{"formula": "trigonal ZrMo2SiC4", "sg": "P3m1, trigonal", "case": "(10-10) in-plane biaxial strain of -1%", "xc": "r²SCAN", "lowest optical phonon at the zone centre (negative if imaginary) [cm⁻¹]": 85.78}
{"formula": "monoclinic YSbV2O8", "sg": "P2, monoclinic", "xc": "PBEsol", "lowest optical phonon at the zone centre (negative if imaginary) [cm⁻¹]": 17.96, "mean electronic relative permittivity": 4.747, "long-wavelength refractive index (mean over directions)": 2.179}
{"formula": "BaRh2In", "sg": "R-3m", "xc": "PBEsol", "lowest optical phonon at the zone centre (negative if imaginary) [cm⁻¹]": 48.84, "resistivity from phonons at 300 K (in the basal plane) [μΩ cm]": 37.51, "resistivity from phonons at 300 K (along c) [μΩ cm]": 136.9, "electron-phonon coupling constant λ": 0.846, "electrons' mean free path at 300 K [nm]": 5.042}
{"formula": "orthorhombic HfZr2GeO8", "sg": "Cmm2, orthorhombic", "case": "keeping the HfTi2GeO8 lattice", "xc": "PBEsol", "lowest optical phonon at the zone centre (negative if imaginary) [cm⁻¹]": -122.2, "mean electronic relative permittivity": 4.890, "long-wavelength refractive index (mean over directions)": 2.211}
{"formula": "trigonal YSc2In3N6", "sg": "P3m1, trigonal", "xc": "r²SCAN", "lowest optical phonon at the zone centre (negative if imaginary) [cm⁻¹]": 67.43, "mean lattice thermal conductivity at 300 K [W/(m K)]": 8.226, "lattice thermal conductivity across the c axis at 300 K [W/(m K)]": 9.308, "mean lattice thermal conductivity at 300 K with a single isotope of each element [W/(m K)]": 8.231}
{"formula": "full-Heusler TiRu2Ge", "case": "+5.4% shear, axes [110] and [001]", "xc": "HSE06", "lowest optical phonon at the zone centre (negative if imaginary) [cm⁻¹]": 187.2}
{"formula": "orthorhombic Nb2VAlN2", "sg": "Imm2, orthorhombic", "xc": "PET-OMat-S (machine-learned potential)", "lowest optical phonon at the zone centre (negative if imaginary) [cm⁻¹]": 171.6}
{"formula": "monoclinic MoP2", "sg": "C2/m, monoclinic", "case": "(001) in-plane biaxial strain of -1.5%", "xc": "r²SCAN", "lowest optical phonon at the zone centre (negative if imaginary) [cm⁻¹]": 190.6}
{"formula": "orthorhombic RbNbSe3", "sg": "Cmc21, orthorhombic", "case": "(001) in-plane biaxial strain of +1%", "xc": "PBEsol", "lowest optical phonon at the zone centre (negative if imaginary) [cm⁻¹]": -28.37}
{"formula": "orthorhombic Fr2Tl3InCl6", "sg": "Amm2, orthorhombic", "xc": "PBEsol", "lowest optical phonon at the zone centre (negative if imaginary) [cm⁻¹]": -76.86, "mean electronic relative permittivity": 3.727, "long-wavelength refractive index (mean over directions)": 1.931}
{"formula": "YCuS2", "sg": "P2/m", "xc": "r²SCAN", "lowest optical phonon at the zone centre (negative if imaginary) [cm⁻¹]": 84.54, "mean lattice thermal conductivity at 300 K [W/(m K)]": 2.546, "mean lattice thermal conductivity at 300 K with a single isotope of each element [W/(m K)]": 2.553}
{"formula": "tetragonal BaSr3Ni4Si4", "sg": "I4mm, tetragonal", "case": "(100) in-plane biaxial strain of +1.5%", "xc": "r²SCAN", "lowest optical phonon at the zone centre (negative if imaginary) [cm⁻¹]": 67.15}
{"formula": "Mo8Pd", "sg": "I4/mmm", "xc": "r²SCAN", "lowest optical phonon at the zone centre (negative if imaginary) [cm⁻¹]": 90.37}
{"formula": "NaLuO2", "sg": "P63/mmc", "case": "-2% uniaxial strain along [1-100]", "xc": "PBEsol", "lowest optical phonon at the zone centre (negative if imaginary) [cm⁻¹]": 32.37, "mean electronic relative permittivity": 3.733, "long-wavelength refractive index (mean over directions)": 1.932}
{"formula": "MgNbOsGa", "sg": "F-43m", "xc": "LDA", "lowest optical phonon at the zone centre (negative if imaginary) [cm⁻¹]": 165.9}
{"formula": "Mg3HgS4", "sg": "Cmmm", "case": "+5.4% shear strain between [100] and [010]", "xc": "r²SCAN", "lowest optical phonon at the zone centre (negative if imaginary) [cm⁻¹]": 63.94}
{"formula": "orthorhombic ScAl2B2N5", "sg": "Imm2, orthorhombic", "case": "keeping the GaAl2B2N5 lattice", "xc": "PET-OMat-S (machine-learned potential)", "lowest optical phonon at the zone centre (negative if imaginary) [cm⁻¹]": 148.7}
{"formula": "monoclinic CaSF", "sg": "C2/m, monoclinic", "xc": "LDA", "lowest optical phonon at the zone centre (negative if imaginary) [cm⁻¹]": 79.92}
{"formula": "orthorhombic Ta3Sn", "sg": "Cmcm, orthorhombic", "xc": "PBEsol", "lowest optical phonon at the zone centre (negative if imaginary) [cm⁻¹]": -102.8}
{"formula": "tetragonal Mo2IrRh", "sg": "P4/mmm, tetragonal", "case": "(001) biaxial strain, ε∥ = +2.4%, ε⊥ = 0", "xc": "r²SCAN", "remark": "doubtful: differences from other cells or methods may come from unequal k-meshes, smearings or other settings", "lowest optical phonon at the zone centre (negative if imaginary) [cm⁻¹]": 100.3}
{"formula": "AlZrZn2", "sg": "P4/mmm", "xc": "SOGGA", "lowest optical phonon at the zone centre (negative if imaginary) [cm⁻¹]": 133.9}
{"formula": "Cu2IrMg", "sg": "P4/mmm", "xc": "PET-OMAD-S (machine-learned potential)", "lowest optical phonon at the zone centre (negative if imaginary) [cm⁻¹]": 148.6}
{"formula": "stannite Cu2CdGeSe4", "sg": "I-42m, tetragonal", "xc": "r²SCAN", "lowest optical phonon at the zone centre (negative if imaginary) [cm⁻¹]": 46.82, "mean lattice thermal conductivity at 300 K [W/(m K)]": 4.296, "lattice thermal conductivity across the c axis at 300 K [W/(m K)]": 4.427, "lattice thermal conductivity along the c axis at 300 K [W/(m K)]": 4.034, "mean lattice thermal conductivity at 300 K with a single isotope of each element [W/(m K)]": 4.342}
{"formula": "SrCO3", "sg": "R3m", "case": "+2% uniaxial strain along [1-100]", "xc": "PBEsol", "lowest optical phonon at the zone centre (negative if imaginary) [cm⁻¹]": 113.1, "mean electronic relative permittivity": 2.901, "long-wavelength refractive index (mean over directions)": 1.703, "expt.": "unstrained SrCO3 (aragonite type, Pnma): refractive index 1.62 (average over the principal directions)"}